Simulation summary

[r2SCAN] Ca2GaAl (space group Cmcm): lattice constant a = 9.254 Å, lattice constant b = 7.665 Å, lattice constant c = 5.541 Å, density = 2.989 g/cm³, mean distance to the nearest neighbour = 2.921 Å